Calculated properties

According to r²SCAN, GdScO3 (P6_3cm) has an elastic shear modulus of 73 GPa and a Young's modulus E of 189 GPa.

According to r²SCAN, HfNb5C4 (C2/m) has an elastic shear modulus of 116 GPa and a Young's modulus E of 299 GPa.

According to PBEsol, Cr3AlC2 MAX phase (P63/mmc) has an elastic shear modulus of 126 GPa and a Young's modulus E of 316 GPa.

According to r²SCAN, NbMoGaC (P6_3mc) has an elastic shear modulus of 100 GPa and a Young's modulus E of 255 GPa.

According to r²SCAN, Cd2SnGeN4 (Pmn2_1) has an elastic shear modulus of 59 GPa and a Young's modulus E of 156 GPa.

At the r²SCAN level, TaMo3 (Fm-3m) shows an elastic shear modulus of 108 GPa and a Young's modulus E of 285 GPa.

According to r²SCAN, Ba3(CO3)Cl4 (Pnma) has an elastic shear modulus of 16 GPa and a Young's modulus E of 41 GPa.

At the r²SCAN level, YThN2 (P4/mmm) shows an elastic shear modulus of 103 GPa and a Young's modulus E of 259 GPa.

At the r²SCAN+rVV10 level, pyrochlore Mn2In2O7 shows an elastic shear modulus of 111 GPa and a Young's modulus E of 287 GPa.

At the r²SCAN+U+rVV10 level, Mg2MnF6 (P4_2/mnm) shows an elastic shear modulus of 43 GPa and a Young's modulus E of 114 GPa.

According to r²SCAN+rVV10, Ba4SiAs4 (P-43n) has an elastic shear modulus of 22 GPa and a Young's modulus E of 57 GPa.

According to r²SCAN, Zr4GeN2 (Cmcm) has an elastic shear modulus of 96 GPa and a Young's modulus E of 245 GPa.

According to r²SCAN, Zr6N (P-31m) has an elastic shear modulus of 57 GPa and a Young's modulus E of 145 GPa.

At the r²SCAN+rVV10 level, Sc5SiTe5 (C2/m) shows an elastic shear modulus of 40 GPa and a Young's modulus E of 99 GPa.

At the r²SCAN+rVV10 level, InOBr (Pmmn) shows an elastic shear modulus of 23 GPa and a Young's modulus E of 56 GPa.

At the r²SCAN+U level, BaMn2(PO4)2 (R-3) shows an elastic shear modulus of 42 GPa and a Young's modulus E of 104 GPa.

At the r²SCAN+rVV10 level, Hg2GeSe4 (I-4) shows an elastic shear modulus of 18 GPa and a Young's modulus E of 47 GPa.

At the r²SCAN level, DyCl3 (C2/m) shows an elastic shear modulus of 4 GPa and a Young's modulus E of 11 GPa.

At the r²SCAN level, Rh2SnAs (P-6m2) shows an elastic shear modulus of 51 GPa and a Young's modulus E of 139 GPa.

According to r²SCAN, Nb2Cr2C3 (Cmcm) has an elastic shear modulus of 123 GPa and a Young's modulus E of 311 GPa.

According to r²SCAN, Mo9NiSi6 (I-42m) has an elastic shear modulus of 116 GPa and a Young's modulus E of 302 GPa.

At the r²SCAN+rVV10 level, InGa2Sb3 (Cc) shows an elastic shear modulus of 30 GPa and a Young's modulus E of 75 GPa.

According to r²SCAN+rVV10, ErAgTe2 (P3m1) has an elastic shear modulus of 13 GPa and a Young's modulus E of 36 GPa.

At the r²SCAN level, Lu3P2Se (P-3m1) shows an elastic shear modulus of 67 GPa and a Young's modulus E of 162 GPa.

At the r²SCAN+rVV10 level, Li2Sn2Se3 (C2/m) shows an elastic shear modulus of 19 GPa and a Young's modulus E of 45 GPa.

According to r²SCAN, Sc2Ga3 (Fdd2) has an elastic shear modulus of 53 GPa and a Young's modulus E of 133 GPa.

At the r²SCAN+rVV10 level, SnSiTe3 (P-31m) shows an elastic shear modulus of 12 GPa and a Young's modulus E of 32 GPa.

According to r²SCAN+rVV10, spinel CdSc2Se4 has an elastic shear modulus of 21 GPa and a Young's modulus E of 57 GPa.

According to r²SCAN, Mg3MnTe4 (P-43m) has an elastic shear modulus of 13 GPa and a Young's modulus E of 36 GPa.

According to r²SCAN, SbP3O9 (Cc) has an elastic shear modulus of 21 GPa and a Young's modulus E of 55 GPa.

According to r²SCAN+rVV10, Sr3Bi2O (Cmcm) has an elastic shear modulus of 23 GPa and a Young's modulus E of 59 GPa.

According to r²SCAN, Pd5ZnS (P4/mmm) has an elastic shear modulus of 51 GPa and a Young's modulus E of 138 GPa.